Computed values

With PBEsol on r2SCAN+rVV10 geometries, we obtain for a shorted capacitor of wurtzite Al0.67Sc0.33N (0001) on Pt(111) and under Al(111) (8 cation planes thick, ordered alloy with zigzag chains of the rarer cation, fcc Pt and fcc Al strained to fit the film, abrupt single-domain model, at the bottom electrode) (remark: the same calculation in r2SCAN+rVV10 missed its lab check; an electrode reconstructed; includes any change in the interface's bonding) a switching-induced shift of the electron injection barrier (P away from minus toward the electrode) of -0.50 eV. Calculations on a shorted capacitor of wurtzite Al0.67Sc0.33N (0001) on Pt(111) and under Ti-ended TiN(111) (8 cation planes thick, ordered alloy with zigzag chains of the rarer cation, fcc Pt and rock-salt TiN strained to fit the film, abrupt single-domain model, at the top electrode) with PBEsol with a finer k-mesh on r2SCAN+rVV10 geometries (remark: the same calculation in r2SCAN+rVV10 missed its lab check; the top electrode is strained by up to 5.6%; includes any change in the interface's bonding) yield a switching-induced shift of the electron injection barrier (P away from minus toward the electrode) of -0.93 eV.